Calculated properties

When Al3Ni2 [Immm] is calculated with PBEsol+DMFT, the maximum PM-phase persistent d-shell moment is 0.044 Bohr magnetons, the largest instantaneous d-electron local moment is 0.946 Bohr magnetons and the mass enhancement m*/m is 1.149.